With rev-vdW-DF2, we obtain for the surface reaction CH2_ads → CH_ads + H_ads on single-crystal Ru(0001) (remark: this method missed its lab check) a forward barrier E_a,fwd, referenced to the adsorbed reactant of 0.07 eV.

Calculations on the reaction La(acac)2* + Cl* + Hacac(g) → La(acac)3* + HCl(g) at a top La atom (originally bonded to 8 Cl) on LaCl3 (10-10) (in-plane supercell area: 1.96 nm2) with ωB97M-V//r2SCAN+rVV10 (remark: not checked against measurements) yield a ΔE of ligand uptake of 0.09 eV.